Computed values

## I4/mcm Co2B(101) on P4/nmm LaCuOSe(102)
r2SCAN+rVV10 results
remark: this method failed a lab check: work of separation
work per unit area to separate the interface into two free surfaces: 1.90 J m-2

## SrO(100) [Fm3̄m] covered by Fe₃Si(100) [Fm3̄m]
r2SCAN+rVV10 with HSE06 band edges results
remark: this method failed a lab check: a barrier's change between two metals on one substrate
φ_Bn: 1.77 eV
φ_Bp: 3.00 eV

## LaPd₃(110) [Pm3̄m]/ScPt(110) [Pm3̄m] junction
r2SCAN+rVV10 results
work per unit area to separate the interface into two free surfaces: 3.23 J m-2
shortest interatomic distance across the interface: 2.50 Å
Φ(LaPd₃) − Φ(ScPt): 0.637 eV

## SnO/W₀.₅Mo₀.₅Se₂ vdW heterojunction
r2SCAN+rVV10 with HSE06 band edges results
E_c(SnO) - E_c(W0.5Mo0.5Se2): 1.47 eV